First-principles data

| Crystal | Space group | Case | Functional | Remark | Formation energy [eV] |
|---|---|---|---|---|---|
| ordered MoS0.5Se1.5 | P3m1, trigonal | neutral Se_{S}, pure-element reservoirs, 24-atom supercell | MACE-MPA-0+D3(BJ) (machine-learned potential) | - | 0.40 |
| CaTiB4C4 | P4/m | neutral Ti vacancy, 40-atom cell, from the pure elements | GGA-PBEsol | - | 3.63 |
| PtSe2 (platinum diselenide) | - | neutral Vac_{Pt} in a sheet, Se-rich environment, 36 atoms per supercell | GGA-PBE | - | 2.12 |
| MoNbS4 | P-6m2 | neutral Mo vacancy, 24-atom cell, from the pure elements | DFT-LDA | doubtful: it includes the strain energy of another functional's geometry | 6.99 |
| MgHgSeTe | R3m | neutral F interstitial, 28-atom cell, from the pure elements | GGA-PBEsol | - | -3.45 |
| LaIrSi-type BaPtAs | - | neutral As_{Pt}, pure-element reservoirs, 24-atom supercell | PET-MAD-S 1.6 (machine-learned potential) | - | 1.01 |
| TiNb3Al2C2 | P3m1 | neutral Nb vacancy (site 2 of 3), 32-atom cell, from the pure elements | r2SCAN meta-GGA | doubtful: it includes the strain energy of another functional's geometry | 4.50 |
| SrSiO3 (strontium metasilicate) | Pm-3m, cubic | neutral Vac_{O}, pure-element reservoirs, 40-atom supercell | GGA-PBEsol | - | 5.94 |
| TiMoS4 | P-6m2, hexagonal | neutral Vac_{S} (next to 3 Mo), pure-element reservoirs, 24-atom supercell | PET-OMat-S (machine-learned potential) | doubtful: it includes the strain energy of another functional's geometry | 3.03 |
| Ru2Pt | R32, rhombohedral | neutral Vac_{Pt}, Pt-rich environment, 24 atoms per supercell | GGA-PBEsol | - | 2.02 |
| Pt2Al3 | P-3m1, trigonal | neutral Vac_{Pt}, Al-rich environment, 30 atoms per supercell | r2SCAN meta-GGA | - | 0.66 |
| WMo3S3Te5 | Cm, monoclinic | neutral Vac_{Mo} (site 1 of 3), pure-element reservoirs, 24-atom supercell | rVV10 | - | 3.27 |
| InBF4 | Pnma | neutral F vacancy (site 1 of 3), 24-atom cell, from the pure elements | r2SCAN meta-GGA | - | 6.11 |
| alpha-cristobalite GeO2 | P41212 | neutral O interstitial, 24-atom cell, Ge-rich | DFT-LDA | doubtful: it includes the strain energy of another functional's geometry | 3.56 |
| trigonal tellurium | - | neutral F_{i}, pure-element reservoirs, 27-atom supercell | GGA-PBE | - | -1.46 |
| ordered Sn0.25Ge0.375Si0.375 | P1, triclinic | neutral Vac_{Si} (site 1 of 3), pure-element reservoirs, 32-atom supercell | GGA-PBE | - | 1.50 |
| GaS (gallium(II) sulfide) | - | neutral Vac_{S} in a sheet, S-rich environment, 36 atoms per supercell | GGA-PBE | doubtful: it includes the strain energy of another functional's geometry | 2.64 |
| ordered GaTe0.5Se0.5 | P-6m2, hexagonal | neutral Vac_{Te}, pure-element reservoirs, 32-atom supercell | PET-OMAD-S+D3(BJ) (machine-learned potential) | - | 2.06 |
| PbSi3O8 | C2 | neutral O vacancy (site 4 of 4), 24-atom cell, from the pure elements | GGA-PBE | doubtful: it includes the strain energy of another functional's geometry | 2.33 |
| Si (silicon) | Cmcm, orthorhombic | neutral H_{i}, in-plane strain: +1% biaxial, plane: (11-20), cell size: 32 atoms, μi = μi(pure element) | PET-OMat-S (machine-learned potential) | - | 1.29 |
| SrCu2Sb2 | P4/nmm, tetragonal | neutral Cu_{Sb} (4-fold site), pure-element reservoirs, 30-atom supercell | rSCAN | doubtful: it includes the strain energy of another functional's geometry | 0.42 |
| Mo2CB | R-3m, rhombohedral | neutral B_{i}, pure-element reservoirs, 28-atom supercell | DFT-LDA | - | 0.72 |
| HfZrGe2O8 | I-4 | neutral Ge vacancy (site 1 of 2), 24-atom cell, from the pure elements | MACE-MPA-0 (machine-learned potential) | - | 10.35 |
| WMoSTe3 | P3m1, trigonal | neutral Vac_{Mo}, pure-element reservoirs, 24-atom supercell | r2SCAN+rVV10 | - | 3.95 |